{"compound": "C9H19NO7", "space_group": "P1, #1", "method": "r2SCAN+rVV10", "C44 [GPa]": 8.6, "C55 [GPa]": 8.9, "C66 [GPa]": 10.8, "C14 [GPa]": -2.4, "C15 [GPa]": -3.2, "C16 [GPa]": 2.3}